## InPd2Au in No. 139
r2SCAN results
remark: doubtful
mean Fermi velocity: 10.29 10⁵ m/s

## Al3BNP3 in Cm
PBEsol results
shear modulus (Hill average): 59.95 GPa
Young's modulus (Hill average): 151.3 GPa
Poisson's ratio (Hill average): 0.262
longitudinal speed of sound in a polycrystal: 8.358 km/s
transverse speed of sound in a polycrystal: 4.745 km/s
elastic Debye temperature: 630.1 K

## Al3PtLa2CaGe2 in No. 38
r2SCAN results
lattice constant a: 4.361 Å
lattice constant b: 12.47 Å
lattice constant c: 7.268 Å
density: 6.212 g/cm³
mean distance to the nearest neighbour: 2.840 Å

## CdK2GeSe4 in No. 82
rev-vdW-DF2 results
hole mass (harmonic mean over directions): 0.592 m_e

## HgCaBaF6 in No. 44
r2SCAN results
formation energy: -3.3 eV per atom

## Rb2PbSe2O8 in R-3m, on the lattice of K2PbSe2O8
DSH results
calculated band gap: 7.1 eV

## Hg3BeTeS3 in No. 160, uniaxially strained by -0.8% along [1-100]
LDA results
energy relative to the unstrained cell: 0.294 meV/atom
uniaxial stress, positive in tension: -0.414 GPa

## AlNbO4 in I41md
PBEsol results
formation energy: -2.9 eV per atom

## Sc2SeTe in R-3m
PBEsol results
resistivity times mean free path, ρλ (mean over directions): 21.17 10⁻¹⁶ Ω m²
resistivity times mean free path, ρλ (in the basal plane): 16.27 10⁻¹⁶ Ω m²
Poisson's ratio (Hill average): 0.296
longitudinal speed of sound in a polycrystal: 4.796 km/s
transverse speed of sound in a polycrystal: 2.580 km/s
elastic Debye temperature: 306.1 K

## La4BiSbO4 in Cmmm
r2SCAN+D3(BJ) results
density of states within about 0.4 eV of the Fermi level: 0.168 states/eV per atom

## Heusler Fe2MnSi, (110) in-plane biaxial strain of +1.6%
HSE06 results
remark: doubtful
lowest optical phonon at the zone centre (negative if imaginary): 195.4 cm⁻¹

## Al8NiTi2 in No. 123, at the lattice parameters of Zr2NiAl8
LDA results
density of states within about 0.4 eV of the Fermi level: 0.513 states/eV per atom